r²SCAN predicts that the (100) surface plane of antiperovskite Co3CuN (Co2N-terminated, with CoCu beneath) has a work function of 5.0 eV.
r2SCAN with HSE06 band edges gives a F atom occupying an O lattice site in KNa2BO3 (Pmmn, #59) (2b site (0.25, 0.75, 0.96)) a (+/0) level relative to the valence band maximum of 3.95 eV, a (+/0) level's depth below the conduction band minimum of 0.73 eV, a (0/-) level relative to the valence band maximum of 4.45 eV and a (0/-) level's depth below the conduction band minimum of 0.23 eV.
r²SCAN gives beta-cristobalite SiO2 (Fd-3m, #227) a formation energy per atom of -3.0 eV/atom. In experiments on SiO2 (Fd-3m), the formation enthalpy is -906 kJ/mol (β cristobalite, 298 K).
HSE predicts that the (10-11) surface plane of Y2ScN3 (P-3m1, #164) (terminated by a half layer of Sc, with N beneath, from the bulk band edges) has an electron affinity (EA) of 2.1 eV.
r2SCAN+rVV10 gives the (100) surface plane of MgCdTe2 (Pmn2_1, #31) (MgCdTe2-terminated, with MgCdTe2 beneath) a change in distance of the outermost Mg atoms from the slab midplane on relaxation of -0.55 Å, a change in distance of the outermost Cd atoms from the slab midplane on relaxation of -0.55 Å and a change in distance of the outermost Te atoms from the slab midplane on relaxation of 0.21 Å.
r²SCAN gives a self-trapped electron in Sr6Y2Ga4O15 (C2, #5) a polaron stabilization energy of 0.46 eV, an energy level below the conduction band minimum of 2.92 eV and an energy cost of the lattice distortion of 2.46 eV.
HSE predicts that a Hf atom occupying a Ga lattice site adjacent to a Mg atom occupying a Ga lattice site in beta-Ga2O3 (C2/m, #12) (remark: shallow levels aren't counted) has a maximum stable charge of 1 e and a minimum stable defect charge q of 0 e.
r2SCAN with HSE06 band edges predicts that a substitutional Sb impurity in 4H-Ge (P6_3/mmc, #194) (4f (1/3, 2/3, z) with z = 0.16, growth limit where the defect's ΔHf is lowest) has a formation energy for EF in the middle of the band gap of 0.76 eV.